Calculated properties

Within r2SCAN, thin SiO2 layer, melted and quenched, on top of an fcc-Ir(111) surface (layer of 38 atoms per nm², mean of 2 samples, 102 Å² surface cell) (remark: a learned potential made the layer) is found to have a mean Ir–O bond distance across the interface between added atoms and substrate of 2.20 Å and a mean Ir–Si bond distance across the interface between added atoms and substrate of 2.46 Å.
Within r2SCAN, face-centered cubic Ir(111) with one adsorbed O atom in each surface cell (102 Å² surface cell) is found to have a mean Ir–O bond distance across the interface between added atoms and substrate of 2.04 Å.